DFT results

Formula, Symmetry, Theory, Calculated G0W0+SOC direct band gap [eV], Smallest vertical gap minus band gap by single-shot GW including spin-orbit effects [eV]
Al2BaO8Ti2, P-3, G0W0@r²SCAN (with r²SCAN's spin-orbit coupling added), 7.53, 0.17
AgMg2AlSe4, Pmn21, G0W0@r²SCAN (with r²SCAN's spin-orbit coupling added), 3.56, 0.00
silver hexafluorosilicate (Ag2SiF6), P-3m1, G0W0@r²SCAN (with r²SCAN's spin-orbit coupling added), 6.22, 0.20
BeSiP2, I-42d, G0W0@r²SCAN, 2.12, 0.00